Calculated properties

[r2SCAN+rVV10] HF adsorbed on InP(100)-(2×2), ending in P dimers with one H each, molecularly adsorbed at 0.72 per nm²: closest nonbonded contact between adsorbate H and surface P = 2.27 Å, largest change in F-H bond length on adsorption = 0.020 Å